LAK with a full core hole on r2SCAN geometries gives an O atom (neighbours Ga at 1.85 Å (which has 4 O), Zn at 1.96 Å (4 O), In at 2.21 Å (6 O)) in amorphous In-Ga-Zn oxide (In:Ga:Zn = 1:2:1) (defect-free, quenched sample 7, 1 eV broadening, energy scale calibrated to ZnO's measured peak) (remark: such values missed their lab check; a learned potential made the glass) an O K-edge absorption threshold (taken at a cross-section of 0.25 Mb) of 532.19 eV, an O K-edge absorption centroid position in the 528–548 eV window of 538.12 eV, a photon energy of the 1st of 2 absorption maxima at the oxygen K edge of 534.5 eV and an E_peak (O K-edge XAS, 2nd of 2 peaks) of 536.8 eV.
r2SCAN with a full core hole gives an O atom (neighbours Ga at 1.94 Å (which has 5 O), In at 2.11 Å (5 O), In at 2.13 Å (5 O)) in amorphous In-Ga-Zn oxide (In:Ga:Zn = 4:1:1) (defect-free, quenched sample 5, 1 eV broadening, energy scale calibrated to ZnO's measured peak) (remark: such values missed their lab check; a learned potential made the glass) an O K-edge absorption threshold (taken at a cross-section of 0.25 Mb) of 531.03 eV, an O K-edge absorption centroid position in the 528–548 eV window of 538.51 eV, a photon energy of the 1st of 5 absorption maxima at the oxygen K edge of 532.0 eV, an E_peak (O K-edge XAS, 2nd of 5 peaks) of 533.9 eV, an oxygen K-edge NEXAFS peak position (3rd peak out of 5) of 535.7 eV and an O K-edge XANES peak energy (peak 4 of 5) of 539.2 eV.
LAK with a full core hole on r2SCAN geometries predicts that the mean spectrum of 8 random O atoms in indium gallium oxide (amorphous, 2 In per 1 Ga) (pristine structure from quench run 4, 1 eV line broadening, absolute energy scale set by the measured peak of ZnO) (remark: such values missed their lab check; a learned potential made the glass) has an O K-edge absorption threshold (taken at a cross-section of 0.25 Mb) of 531.78 eV, an O K-edge absorption centroid position in the 528–548 eV window of 538.35 eV, a photon energy of the 1st of 2 absorption maxima at the oxygen K edge of 533.7 eV and an E_peak (O K-edge XAS, 2nd of 2 peaks) of 537.8 eV.
r2SCAN with half a core hole gives the mean spectrum of 8 random O atoms in amorphous In-Ga-Zn oxide (In:Ga:Zn = 1:4:1) (defect-free, quenched sample 5, 1 eV broadening, energy scale calibrated to ZnO's measured peak) (remark: such values missed their lab check; a learned potential made the glass) an O K-edge absorption threshold (taken at a cross-section of 0.25 Mb) of 532.38 eV, an O K-edge absorption centroid position in the 528–548 eV window of 538.95 eV and an oxygen K-shell absorption peak energy Ep (only peak) of 535.8 eV.
r2SCAN with a full core hole predicts that an O atom (neighbours Ga at 1.84 Å (which has 4 O), Ga at 2.08 Å (5 O), In at 2.11 Å (6 O)) in indium gallium oxide (amorphous, 1 In per 2 Ga) (pristine structure from quench run 7, 1 eV line broadening, absolute energy scale set by the measured peak of ZnO) (remark: such values missed their lab check; a learned potential made the glass) has an O K-edge absorption threshold (taken at a cross-section of 0.25 Mb) of 532.05 eV, an O K-edge absorption centroid position in the 528–548 eV window of 538.39 eV, a photon energy of the 1st of 3 absorption maxima at the oxygen K edge of 535.0 eV, an E_peak (O K-edge XAS, 2nd of 3 peaks) of 538.1 eV and an oxygen K-edge NEXAFS peak position (3rd peak out of 3) of 541.3 eV.
r2SCAN with half a core hole gives an O atom (neighbours Zn at 1.92 Å (which has 4 O), Zn at 1.94 Å (4 O), Zn at 2.04 Å (4 O), Zn at 2.11 Å (5 O)) in amorphous In-Zn oxide (In:Zn = 1:5) (defect-free, quenched sample 5, 1 eV broadening, energy scale calibrated to ZnO's measured peak) (remark: such values missed their lab check; a learned potential made the glass) an O K-edge absorption threshold (taken at a cross-section of 0.25 Mb) of 531.90 eV, an O K-edge absorption centroid position in the 528–548 eV window of 538.84 eV, a photon energy of the 1st of 3 absorption maxima at the oxygen K edge of 534.2 eV, an E_peak (O K-edge XAS, 2nd of 3 peaks) of 537.0 eV and an oxygen K-edge NEXAFS peak position (3rd peak out of 3) of 545.3 eV.
r2SCAN with a full core hole gives an O atom (neighbours Ga at 1.86 Å (which has 4 O), Zn at 1.86 Å (4 O), Ga at 1.90 Å (4 O)) in amorphous InGaZnO4 of low density (5.53 g/cm³) (defect-free, quenched sample 6, 1 eV broadening, energy scale calibrated to ZnO's measured peak) (remark: such values missed their lab check; a learned potential made the glass) an O K-edge absorption threshold (taken at a cross-section of 0.25 Mb) of 532.36 eV, an O K-edge absorption centroid position in the 528–548 eV window of 538.77 eV, a photon energy of the 1st of 4 absorption maxima at the oxygen K edge of 534.3 eV, an E_peak (O K-edge XAS, 2nd of 4 peaks) of 537.3 eV, an oxygen K-edge NEXAFS peak position (3rd peak out of 4) of 543.8 eV and an O K-edge XANES peak energy (peak 4 of 4) of 547.3 eV.
LAK with a full core hole on r2SCAN geometries gives an O atom (neighbours Ga at 1.82 Å (which has 4 O), Ga at 1.82 Å (4 O), Zn at 1.93 Å (4 O)) in amorphous Ga-Zn oxide (Ga:Zn = 1:2) (defect-free, quenched sample 6, 1 eV broadening, energy scale calibrated to ZnO's measured peak) (remark: such values missed their lab check; a learned potential made the glass) an O K-edge absorption threshold (taken at a cross-section of 0.25 Mb) of 532.91 eV, an O K-edge absorption centroid position in the 528–548 eV window of 539.07 eV, a photon energy of the 1st of 3 absorption maxima at the oxygen K edge of 534.7 eV, an E_peak (O K-edge XAS, 2nd of 3 peaks) of 536.4 eV and an oxygen K-edge NEXAFS peak position (3rd peak out of 3) of 541.5 eV.
r2SCAN with half a core hole predicts that an O atom (neighbours Zn at 1.91 Å (which has 4 O), In at 2.09 Å (6 O), In at 2.10 Å (6 O)) in indium zinc oxide (amorphous, 1 In per 2 Zn) (pristine structure from quench run 5, 1 eV line broadening, absolute energy scale set by the measured peak of ZnO) (remark: such values missed their lab check; a learned potential made the glass) has an O K-edge absorption threshold (taken at a cross-section of 0.25 Mb) of 531.33 eV, an O K-edge absorption centroid position in the 528–548 eV window of 538.32 eV, a photon energy of the 1st of 2 absorption maxima at the oxygen K edge of 533.0 eV and an E_peak (O K-edge XAS, 2nd of 2 peaks) of 537.2 eV.
LAK with a full core hole on r2SCAN geometries gives an O atom (neighbours Zn at 2.03 Å (which has 4 O), In at 2.10 Å (5 O), Zn at 2.10 Å (4 O), In at 2.20 Å (5 O)) in indium zinc oxide (amorphous, 1 In per 1 Zn) (pristine structure from quench run 7, 1 eV line broadening, absolute energy scale set by the measured peak of ZnO) (remark: such values missed their lab check; a learned potential made the glass) an O K-edge absorption threshold (taken at a cross-section of 0.25 Mb) of 531.44 eV, an O K-edge absorption centroid position in the 528–548 eV window of 538.50 eV, a photon energy of the 1st of 3 absorption maxima at the oxygen K edge of 533.6 eV, an E_peak (O K-edge XAS, 2nd of 3 peaks) of 535.5 eV and an oxygen K-edge NEXAFS peak position (3rd peak out of 3) of 545.3 eV.
r2SCAN with a full core hole gives an O atom (neighbours Ga at 1.87 Å (which has 4 O), Zn at 1.97 Å (4 O), Zn at 2.05 Å (4 O), Zn at 2.07 Å (4 O)) in gallium zinc oxide (amorphous, 1 Ga per 1 Zn) (pristine structure from quench run 7, 1 eV line broadening, absolute energy scale set by the measured peak of ZnO) (remark: such values missed their lab check; a learned potential made the glass) an O K-edge absorption threshold (taken at a cross-section of 0.25 Mb) of 532.83 eV, an O K-edge absorption centroid position in the 528–548 eV window of 538.47 eV and an oxygen K-shell absorption peak energy Ep (only peak) of 536.7 eV.
LAK with a full core hole on r2SCAN geometries predicts that an O atom (neighbours Ga at 1.87 Å (which has 4 O), Ga at 1.92 Å (4 O), Ga at 1.92 Å (4 O); 2.08 Å from the defect) at an O vacancy (charge +2; the missing O was bonded to 4 Ga; nearest metals Ga at 2.0 Å, Ga at 2.1 Å, Ga at 2.3 Å, Ga at 2.4 Å and Ga at 3.6 Å) in amorphous Ga-Zn oxide (Ga:Zn = 5:1) (1 eV broadening, energy scale calibrated to ZnO's measured peak) (remark: such values missed their lab check; a learned potential made the glass) has an O K-edge absorption threshold (taken at a cross-section of 0.25 Mb) of 532.99 eV, an O K-edge absorption centroid position in the 528–548 eV window of 538.46 eV and an oxygen K-shell absorption peak energy Ep (only peak) of 534.8 eV.
LAK with a full core hole on r2SCAN geometries predicts that an O atom (neighbours Zn at 1.99 Å (which has 4 O), In at 2.15 Å (5 O), In at 2.15 Å (5 O), In at 2.17 Å (6 O); 2.56 Å from the defect) at an O vacancy (charge 0; the missing O was bonded to 4 In; nearest metals In at 1.8 Å, In at 2.1 Å, In at 2.4 Å, In at 2.6 Å and In at 3.8 Å) in amorphous In-Ga-Zn oxide (In:Ga:Zn = 3:1:1) (1 eV broadening, energy scale calibrated to ZnO's measured peak) (remark: such values missed their lab check; a learned potential made the glass) has an O K-edge absorption threshold (taken at a cross-section of 0.25 Mb) of 531.41 eV, an O K-edge absorption centroid position in the 528–548 eV window of 538.38 eV, a photon energy of the 1st of 2 absorption maxima at the oxygen K edge of 534.7 eV and an E_peak (O K-edge XAS, 2nd of 2 peaks) of 537.7 eV.
r2SCAN with half a core hole gives an O atom (neighbours Ga at 1.89 Å (which has 4 O), Ga at 1.92 Å (4 O), Ga at 1.94 Å (4 O); 2.19 Å from the defect) at an O vacancy (charge +2; the missing O was bonded to 3 Ga; nearest metals Ga at 1.7 Å, Ga at 1.9 Å, Ga at 2.5 Å, Ga at 3.3 Å and Zn at 3.3 Å) in gallium zinc oxide (amorphous, 2 Ga per 1 Zn) (1 eV smearing, energy calibration from the experimental ZnO peak position) (remark: such values missed their lab check; a learned potential made the glass; includes a lasting rearrangement of the glass) an O K-edge absorption threshold (taken at a cross-section of 0.25 Mb) of 532.58 eV, an O K-edge absorption centroid position in the 528–548 eV window of 539.08 eV, a photon energy of the 1st of 3 absorption maxima at the oxygen K edge of 534.6 eV, an E_peak (O K-edge XAS, 2nd of 3 peaks) of 540.2 eV and an oxygen K-edge NEXAFS peak position (3rd peak out of 3) of 543.0 eV.
r2SCAN with a full core hole predicts that an O atom (neighbours Ga at 1.82 Å (which has 4 O), In at 2.11 Å (6 O), In at 2.22 Å (6 O)) in amorphous In-Ga-Zn oxide (In:Ga:Zn = 3:2:1) (defect-free, quenched sample 7, 1 eV broadening, energy scale calibrated to ZnO's measured peak) (remark: such values missed their lab check; a learned potential made the glass) has an O K-edge absorption threshold (taken at a cross-section of 0.25 Mb) of 531.73 eV, an O K-edge absorption centroid position in the 528–548 eV window of 538.38 eV, a photon energy of the 1st of 3 absorption maxima at the oxygen K edge of 533.3 eV, an E_peak (O K-edge XAS, 2nd of 3 peaks) of 537.6 eV and an oxygen K-edge NEXAFS peak position (3rd peak out of 3) of 545.5 eV.
r2SCAN with half a core hole gives an O atom (neighbours Ga at 1.86 Å (which has 5 O), In at 2.02 Å (4 O), In at 2.20 Å (6 O)) in amorphous In-Ga oxide (In:Ga = 3:1) (defect-free, quenched sample 7, 1 eV broadening, energy scale calibrated to ZnO's measured peak) (remark: such values missed their lab check; a learned potential made the glass) an O K-edge absorption threshold (taken at a cross-section of 0.25 Mb) of 531.16 eV, an O K-edge absorption centroid position in the 528–548 eV window of 538.68 eV, a photon energy of the 1st of 3 absorption maxima at the oxygen K edge of 533.5 eV, an E_peak (O K-edge XAS, 2nd of 3 peaks) of 536.7 eV and an oxygen K-edge NEXAFS peak position (3rd peak out of 3) of 540.5 eV.